Computed values

CsCu3Se2 (P-3m1) was studied in vdW-DF3-opt2, where its lowest zone-center optical phonon frequency (negative if imaginary) equals 61.84 1/cm.
the Fe-Pd-Cu compound Fe₂Pd₃Cu (P4/mmm) (lattice parameters set to Fe₂Pd₃Au values) was studied in HSE06 (remark: doubtful: the run may have ended in a false, metastable or unconverged electronic or spin state), where its lowest zone-center optical phonon frequency (negative if imaginary) equals -124.3 1/cm.
Within r2SCAN, the V-Mn-Al compound VMnAl₂ (F4̄3m) is found to have a lowest zone-center optical phonon frequency (negative if imaginary) of 214.9 1/cm.
Within HSE06, Be₄Te₃Se (Amm2) is found to have a lowest zone-center optical phonon frequency (negative if imaginary) of 31.29 1/cm.
Within PBEsol, the Zr-Au-Zn compound ZrAu₄Zn₃ (P4/mmm) is found to have a lowest zone-center optical phonon frequency (negative if imaginary) of 44.26 1/cm.
Zr4C5 (I4/m) was studied in HSE06, where its lowest zone-center optical phonon frequency (negative if imaginary) equals 176.8 1/cm.
AgAuCl₄ (silver tetrachloroaurate) (C2/c) (ε_biax = +2% in the (001) plane) was studied in PET-OMAD-S+D3(BJ) (machine-learned potential), where its lowest zone-center optical phonon frequency (negative if imaginary) equals 29.42 1/cm.
TiSi3O8 (C2/m) was studied in PBEsol, where its lowest zone-center optical phonon frequency (negative if imaginary) equals 123.8 1/cm, its mean phonon thermal conductivity κ_ph at a temperature of 300 K equals 20.02 W/mK and its mean phonon thermal conductivity κ_ph at 300 K, excluding phonon-isotope scattering equals 20.19 W/mK.